First-principles data

Compound, Symmetry, System, Theory, Remark, Result
rock-salt TiC, -, "migration of the H interstitial, path: the lowest for long-range travel", r2SCAN, not checked against measurements, migration barrier 0.58 eV; migration volume (positive if pressure raises the barrier) -1.2 Å³; slope of the migration barrier with tensile biaxial strain in the (001) plane 29 meV/%; slope of the migration barrier with tensile strain under uniaxial stress along [100] 12 meV/%
an O vacancy holding one H in amorphous In-Ga-Zn oxide (In:Ga:Zn = 2:1:1), -, "mean over sites, Fermi level at the conduction band minimum, against ½O2 and ½H2", r2SCAN, a learned potential made the glass; not checked against measurements, formation energy (charge +1) 3.04 eV
two-atom system of uncharged Sb and I in free space, -, "lowest electronic state found, spin-unrestricted", scalar-relativistic r2SCAN, -, expectation value of S² (1.4 Å apart) 2.01; expectation value of S² (1.5 Å apart) 2.01; expectation value of S² (1.6 Å apart) 2.01; expectation value of S² (1.8 Å apart) 2.01; expectation value of S² (2 Å apart) 2.01; expectation value of S² (2.2 Å apart) 2.01
nitrogen incorporated in place of oxygen in an amorphous In-Zn-O network (In-to-Zn ratio of 1 to 1), -, "at an O site originally bonded to Zn at 1.93 Å, Zn at 1.95 Å, In at 2.05 Å, Zn at 2.18 Å", HSE06, "a learned potential made the glass; not checked against measurements, and a related check on crystals missed; a single hole may be bound too weakly; one site in one model", effective correlation energy U -0.15 eV
the reaction CO* → C* + O* on Ir(111), -, -, RPBE//rev-vdW-DF2, -, activation barrier from the adsorbed reactant 3.49 eV; energy of the transition state relative to the gas-phase reactant 1.69 eV
In-doped wurtzite GaN with In on 16.7% of cation sites, -, "(0001) film at +1% biaxial strain, one quasi-random Ga40In8N48 cell", r2SCAN+rVV10, not checked against measurements, lattice constant a 3.269 Å; lattice constant c 5.231 Å
amorphous InGaZnO4, -, "In atom (bonded to 6 O; 3.47 Å from the defect) at interstitial H (charge -1; as H on metal; nearest metals Zn at 1.7 Å, In at 2.1 Å, Zn at 2.9 Å, Ga at 3.0 Å and In at 3.2 Å)", r2SCAN, "such values missed their lab check, which had only other elements; a learned potential made the glass; usually not the lowest form at this charge; includes a lasting rearrangement of the glass", quadrupole coupling C_Q of ¹¹⁵In -125 MHz; field-gradient asymmetry η 0.31
the gas-phase reaction SiMeCl3 + H2O → SiCl3(OH) + CH4, -, -, r2SCAN-D4//PBE0-D3(BJ), -, reaction enthalpy at 298 K -93.5 kJ/mol
first transition state in the aqueous cleavage of the Si-N bond of Si(NHSiH3)2F-NHSiH3 (a cluster model of silicon nitride) by HF with acetic acid, -, "3 further explicit waters, etchant at 1 mol/L, its parts already together, associative path; at this point: Si-F forms", ωB97M-V/SMD//B3LYP-D4, -, Si-N Wiberg bond order (bond to the leaving group) 0.73; intrinsic atomic orbital charge on the central Si 1.82 e; intrinsic atomic orbital charge on the leaving N -1.17 e; Si-F Wiberg bond order (forming bond) 0.13
Sc-doped wurtzite GaN with Sc on 33.3% of cation sites, -, "(0001) film at +1% biaxial strain, one quasi-random Ga32Sc16N48 cell, uniform polarization reversal through the layered hexagonal structure", LDA, the same calculation in r2SCAN+rVV10 missed its lab check; real films switch at far lower fields, intrinsic coercive field from the path's steepest slope (forward) 21.3 MV/cm; intrinsic coercive field from the path's steepest slope (backward) 21.3 MV/cm
SrPt3Al2, P6/mmm, r2SCAN structure, HSE06, -, mean Fermi velocity 11.7 ×10⁵ m/s
gaseous SnCl4, -, name: tin tetrachloride, binary-encounter-Bethe (BEB) theory on Hartree-Fock orbitals with an ωB97M-V threshold, not checked against measurements, "electron-impact ionization rate coefficient (Maxwellian electrons, kT = 2 eV) 1.8e-16 m³/s; electron-impact ionization rate coefficient (Maxwellian electrons, kT = 3 eV) 2.1e-15 m³/s; electron-impact ionization rate coefficient (Maxwellian electrons, kT = 5 eV) 1.7e-14 m³/s; electron-impact ionization rate coefficient (Maxwellian electrons, kT = 10 eV) 1e-13 m³/s"
normal-density amorphous SiO2 generated by bond switching, -, "reaction Si-O + H2O → Si-OH + H-O of one molecule with one Si-O bond, at one 1.61 Å bond picked as typical, with the attacked Si bonded to 4 O, and the leaving O to 2 Si at an angle of 166° to the bond, in the product", r2SCAN+rVV10, the glass is a bond-switching model; other bonds change too; the attacked bond doesn't fully break, distance from the attacked Si to the leaving O 1.94 Å; distance from the attacked Si to the molecule's O 1.75 Å; distance from the molecule's O to the transferred H 3.06 Å; distance from the leaving O to the transferred H 0.97 Å
Si(100) (2×1) reconstructed surface with every dimer atom capped by one H, -, "reaction Si2H6 → SiH2(SiH3)* + H* (opening one of the surface's Si-Si bonds), 1.18 nm² cell", ωB97M-V//r2SCAN+rVV10, r2SCAN+rVV10 missed its lab check on barriers, activation barrier (from the adsorbed state) 2.43 eV; transition-state energy (relative to the separated reactants) 1.93 eV
EtOH adsorbed on a free monolayer of h-BN, -, "coverage 0.74 per nm², intact", r2SCAN+rVV10, not checked against measurements, adsorption energy (negative if bound) -0.28 eV
B interstitial at the coincidence-lattice interface between Al3Sc(111) and Ti(0001), -, "one solute atom per 0.87 nm², matched at 1:4 surface cells, rotated by 0°, Ti strained by -1.6% and -1.6%", PBEsol, "not checked against measurements; an idealized interface, with no sites tried inside the Ti", segregation energy from an interstitial site in bulk Al3Sc (negative if bound) (most stable site) -1.22 eV
amorphous indium gallium oxide with an atomic In:Ga ratio of 1:1, -, "O atom (bonded to 3 In and 1 Ga at 1.97 to 2.26 Å), defect-free, quenched sample 4", r2SCAN, such values missed their lab check; a learned potential made the glass, quadrupole coupling C_Q of ¹⁷O 2.35 MHz; field-gradient asymmetry η 0.74
clean molybdenum (110) surface, -, "reaction MoO2Cl2 → MoOCl2* + O* at a full inhibitor layer of hexafluoroacetylacetone (enol) (bound by Hhfac → C5HO2F6* + ½ H2; 2.6 per nm²), 1.54 nm² cell", r2SCAN+rVV10, "not checked against measurements; other bonds change too; the inhibitors move aside, over an unknown barrier", reaction energy (from the separated reactants to the adsorbed products) -2.35 eV
alpha-Al2O3, R-3c, Au substitutional on Al (AuAl), DD-RSH-CAM, this charge state isn't settled, "distance from the Au atom to its nearest neighbour, O (charge +2) 1.95 Å; displacement of the Au atom from the lattice site (charge +2) 0.10 Å; distance from the Au atom to its nearest neighbour, O (charge +1) 1.96 Å; displacement of the Au atom from the lattice site (charge +1) 0.04 Å; distance from the Au atom to its nearest neighbour, O (charge 0) 2.05 Å; displacement of the Au atom from the lattice site (charge 0) 0.05 Å"
gaseous RhFCl, -, name: chlorofluororhodium, ωB97M-V//ωB97X-D3(BJ), not checked against measurements, vertical ionization energy 10.81 eV; vertical electron affinity 2.75 eV; adiabatic electron affinity 2.94 eV; anion vertical detachment energy 3.14 eV
"tetragonal (P42/nmc) Hf0.5Zr0.5O2 with Al on 6.25% of the cation sites, Gd on 6.25% of the cation sites and compensating vacancies on 3.12% of the O sites", -, "stress-free, one quasi-random Hf14Zr14Al2Gd2O62 cell", r2SCAN+rVV10, "not checked against measurements; the tetragonal cell is distorted, and is tetragonal only on average", Hill bulk modulus 211 GPa; Hill shear modulus 83 GPa
"substrate-free Hf0.5Zr0.5O2 film 12 cation layers thick, cut parallel to the (100) plane of the monoclinic P21/c crystal", -, "Hf and Zr in alternate planes, bare", r2SCAN+rVV10, not checked against measurements, "spacing between cation layers 1 and 2 (counted from the surface, mean of both faces) 2.203 Å; spacing between cation layers 2 and 3 (counted from the surface, mean of both faces) 2.797 Å; spacing between cation layers 3 and 4 (counted from the surface, mean of both faces) 2.248 Å; spacing between cation layers 4 and 5 (counted from the surface, mean of both faces) 2.792 Å; spacing between cation layers 5 and 6 (counted from the surface, mean of both faces) 2.250 Å; spacing between cation layers 6 and 7 (counted from the surface, mean of both faces) 2.791 Å"
isolated neutral Hg–Hg diatomic system, -, "lowest electronic state found, relative to the separate atoms", scalar-relativistic ωB97M-V, not checked against measurements, interaction energy (1.6 Å apart) 33.87 eV; interaction energy (1.8 Å apart) 14.87 eV; interaction energy (2 Å apart) 6.521 eV; interaction energy (2.2 Å apart) 2.852 eV; interaction energy (2.4 Å apart) 1.236 eV; interaction energy (2.6 Å apart) 0.517 eV
the second transition state in the aqueous cleavage of the Ga-N bond of Ga(OH)2(H2O)-NHGa(OH)2(H2O) (a cluster model of GaN) by H3PO4, -, "3 further explicit waters, etchant at 1 mol/L, a path on which the metal first binds the new group; at this point: Ga-N breaks and H transfer", B3LYP-D4/C-PCM, -, Ga-N distance (bond to the leaving group) 3.117 Å; magnitude of the imaginary frequency 75 cm-1
"bare NiSi(010), in the setting Pnma, whose b is the shortest axis", -, "Mo atom (bonded to 6 C, and to Ni of the surface) of intact adsorbed Mo(CO)6, coverage 0.89 per nm²", r2SCAN ΔSCF on r2SCAN+rVV10 geometries, "not checked against measurements; the thin slab distorts; the surface is metastable, as it has a lower form; at best metastable, as a reacted form is lower; a bond of the surface opens; less sure for a transition metal in a compound", "core-level Mo 3d5/2 binding-energy shift (relative to Mo bonded to 6 C in gaseous hexacarbonylmolybdenum, after adding the adsorbate-free surface's work function) -2.03 eV; initial-state part of the Mo 3d5/2 shift (relative to Mo bonded to 6 C in gaseous hexacarbonylmolybdenum, after adding the adsorbate-free surface's work function) 0.30 eV; final-state (screening) part of the Mo 3d5/2 shift (relative to Mo bonded to 6 C in gaseous hexacarbonylmolybdenum, after adding the adsorbate-free surface's work function) -2.33 eV"
"anatase-type TiO2 with 2 substitutional N and 1 vacancy, all on the O sublattice, per 8-formula-unit cell", -, "lowest arrangement found, stress-free, space group C2/m, the ideal anatase cell's axes a ≤ b, single domain at 0 K and fixed strain", LDA, the same calculation in r2SCAN+rVV10 missed its lab check, permittivity between fields of ±1 MV/cm (along b) 53.5; polarization induced by 1 MV/cm (along b) 4.65 μC/cm²; energy density stored at 1 MV/cm (along b) 2.29 J/cm³
tungsten substituting for indium together with added hydrogen near the amorphous HfO2/amorphous In3GaZn2O8 interface, -, 6.6 Å into the amorphous In3GaZn2O8 from interface 1, r2SCAN, one site in one model; not checked against measurements, binding energy (positive if bound) relative to interstitial H 6.3 Å into the amorphous In3GaZn2O8 (Fermi level at the VBM of amorphous In3GaZn2O8) -0.10 eV; binding energy (positive if bound) relative to interstitial H 6.3 Å into the amorphous In3GaZn2O8 (Fermi level at mid-gap of amorphous In3GaZn2O8) -0.10 eV; binding energy (positive if bound) relative to interstitial H 6.3 Å into the amorphous In3GaZn2O8 (Fermi level at the CBM of amorphous In3GaZn2O8) -0.10 eV
"Ru(0001), with a quarter layer of O in hcp hollows (2×2)", -, "reaction MoOCl4 → MoOCl3* + Cl*, 1.01 nm² cell, gas at 10 Pa", transition-state theory on rev-vdW-DF2//r2SCAN+rVV10, this method missed its lab check on sticking probabilities; an upper limit; no saddle was found, "log10 of the net rate per site in s⁻¹, ignoring competing reactions (150 °C) 4.2; log10 of the net rate per site in s⁻¹, ignoring competing reactions (250 °C) 4.2; log10 of the net rate per site in s⁻¹, ignoring competing reactions (350 °C) 4.1; log10 of the net rate per site in s⁻¹, ignoring competing reactions (450 °C) 4.1"
clean tungsten (110) surface, -, "reaction Mo(PhEt)2 → C16H19Mo* + H* (by C-H scission; Mo(PhEt)2 = bis(ethylbenzene)molybdenum) at a full inhibitor layer of bis(dimethylamino)dimethylsilane (bound by SiMe2(NMe2)2 → SiC4H12N* + C2H6N*; 1.3 per nm²), less one molecule per cell,, 1.48 nm² cell, gas at 10 Pa", transition-state theory on optB88-vdW//r2SCAN+rVV10, not checked against measurements; with estimated vibrations, log10 of the reverse rate constant in s⁻¹ (250 °C) 3.6
vicinal 4H-SiC(0001) surface with bilayer steps and H termination, -, "reaction Al(CH3)3(g) + H* → Al(CH3)2* + CH4(g) (exchange with a surface group; the two bonds swap partners) at a surface C atom at a step's edge, 2.62 nm² cell", RPBE//r2SCAN+rVV10, not checked against measurements, "activation barrier (from the adsorbed state) 2.00 eV; transition-state energy (relative to the separated reactants) 2.15 eV; reverse barrier (from the adsorbed products) 2.08 eV; overall barrier (largest rise from any state to a later one, desorption included) 2.15 eV"
tetragonal P42/nmc Hf0.5Zr0.5O2 with Si substituting 6.25% of the cations, -, "clamped to the polar phase's (111) plane at +1% biaxial strain, in its own lowest orientation, one quasi-random Hf15Zr15Si2O64 cell", r2SCAN+rVV10, "this method missed its lab check; the tetragonal cell is distorted, and is tetragonal only on average", "mean static permittivity (at fixed strain) 31.4; static permittivity normal to the film (at fixed strain, with its fourfold axis at about 55° to the film's normal) 35.2; lowest principal static permittivity (at fixed strain) 22.1; middle principal static permittivity (at fixed strain) 33.7; highest principal static permittivity (at fixed strain) 38.3"
Rh(C2H4)2(acac) adsorbed on Rh(111) precovered with 23.5 B per nm², -, "1.57 nm² cell, acac: acetylacetonate", r2SCAN+rVV10//rev-vdW-DF2, the same calculation in rev-vdW-DF2 missed its lab check on clean surfaces; an adsorbed state may be short-lived; the layer has a lower arrangement that the search missed; the search may have missed a lower arrangement of the layer; the slab's lower magnetic state isn't used, adsorption energy (negative if bound) -2.17 eV